First-principles data

| Crystal | System | Theory | Bader charge of the reacting Cu atom at the transition state [e] | Bader charge of the reacting C atom at the transition state [e] | Bader charge of the reacting O atom at the transition state [e] |
|---|---|---|---|---|---|
| bare (111) face of copper | reaction C2H3O2* → C2H3O* + O* at a full inhibitor layer of acetic acid (bound by AcOH → C2H3O2* + ½ H2; 6.7 per nm²), supercell area of 1.48 nm² | r²SCAN+rVV10 | 0.22 | 0.90 | -0.98 |